{"formula": "rock salt RbF", "case": "based on the r2SCAN crystal structure", "xc": "HISS", "calculated direct band gap [eV]": 8.85, "experiment": "band gap = 10.3 eV (rock salt, mostly low-temperature values)"}
{"formula": "skutterudite RhSb3", "xc": "HSE06+D3", "calculated direct band gap [eV]": 0.37}
{"formula": "chalcopyrite AgAlS2", "case": "based on the r2SCAN crystal structure", "xc": "r2SCAN0", "calculated direct band gap [eV]": 4.19, "experiment": "band gap = 3.13 eV (chalcopyrite)"}
{"formula": "BaCuSeF", "sg": "P4/nmm", "case": "on the r2SCAN structure", "xc": "HSE06", "calculated direct band gap [eV]": 2.55, "experiment": "band gap = 3.0 eV (P4/nmm, 298 K, bulk, undoped)"}